DFT results

With PET-OMat-S (machine-learned potential), we obtain for tetragonal Mo3Cr4 (I4/mmm, tetragonal) an average volume per atom of 13.5 Å³ per atom. Calculations on the (001) surface of Sc2As (P4/nmm) (14.8 Å film) with r²SCAN+SOC (remark: doubtful: it includes the strain energy of another functional's geometry) yield an E_surf of 1.13 J/m2. Calculations on the trigonal NiAu2Sb6(11-20) surface (P-31m, trigonal) (thickness t = 13.6 Å) with DFT-HSE06 yield a calculated energy gap of 0.00 eV. Calculations on a (100)-oriented film of Rb2NaMnF6 (~12 Å thick, outermost F replaced by Cl) with HSE12 yield an electron affinity of 4.26 eV. With HSE12, we obtain for a S_{O} center in scheelite GdVO4 (site fraction 1/16) a calculated widest band gap in the vicinity of the Fermi level of 3.199 eV, a calculated HOMO-LUMO gap of 3.199 eV, a cell spin magnetic moment of 28 Bohr magnetons and a max. atomic spin moment ms of 6.956 Bohr magnetons. With DFT-HSE06, we obtain for the rhombohedral IrRhNi2Al4(11-20) surface (R-3m, rhombohedral) (thickness t = 4.2 Å) a calculated energy gap of 0.00 eV. With DFT-HSE06, we obtain for a neutral Mg_{Pt} center in cubic MgPtTe (F-43m, cubic) (24-atom host supercell) a DOS near EF (about ±0.4 eV) of 0.243 states/eV per atom. With rev-vdW-DF2, we obtain for orthorhombic AgPbI3 (Cmc21, orthorhombic) an electron effective mass of 0.47 m0.